Calculated properties

Q: What does r²SCAN+rVV10 give for Bi1 Br1 Hg1 O2 (P2_1/m, No. 11)?
A: The nearest neighbours (Bi–O) is 2.13 Å, the nearest neighbours (Hg–O) is 2.29 Å and the nearest neighbours (Hg–Br) is 2.63 Å.

Task: estimate the r²SCAN result for Sr2Ir4Ga3Ge (P-4m2).
Answer: elastic constant (C11) 176 GPa, elastic constant (C12) 80.5 GPa, elastic constant (C13) 108 GPa, elastic constant (C33) 169 GPa, elastic constant (C44) 42.3 GPa and elastic constant (C66) 37.7 GPa

Q: What does r²SCAN give for As1 Mg2 P3 Si2 (C2, No. 5)?
A: The elastic constant (C46) is 5.6 GPa.

Task: estimate the r²SCAN result for dravite tourmaline NaMg3Al6Si6O18(BO3)3(OH)4.
Answer: r2SCAN gap without the coupling 5.62 eV

Q: What does r²SCAN give for Ca2 Ir1 Na2 O6 (C2/m, No. 12)?
A: The sizes of spin moments (with spin-orbit coupling, Ir) is 1.14 μB and the sizes of spin moments (with spin-orbit coupling, O) is 0.17 μB.

Q: What does r²SCAN give for Au2 Ge2 Y1 (I4/mmm, No. 139)?
A: The interband ε2 (0.5 eV) is 28, the interband ε2 (0.75 eV) is 30, the interband ε2 (1 eV) is 36, the interband ε2 (1.25 eV) is 27, the interband ε2 (1.5 eV) is 20 and the interband ε2 (2 eV) is 17.

Task: estimate the r²SCAN result for Ru1 Ti2 Zr1 (Immm, No. 71).
Answer: volume 17 Å³ per atom

Task: estimate the r²SCAN result for Ga2 Rh1 Sr1 (Pnma, No. 62).
Answer: mean Bader charge (Sr) 1.31 e, mean Bader charge (Rh) -1.08 e and mean Bader charge (Ga) -0.12 e